DFT results

amorphous InGaZnO4 of low density (5.24 g/cm³), Zn atom (bonded to 4 O; 2.80 Å from the defect) at interstitial H (charge +1; as a hydroxyl; nearest metals Zn at 2.4 Å, In at 2.6 Å, Zn at 2.6 Å, Zn at 2.8 Å and In at 2.9 Å)
functional: LAK on r2SCAN geometries
remark: such values missed their lab check; a learned potential made the glass
⁶⁷Zn quadrupolar coupling constant C_Q: -22.5 MHz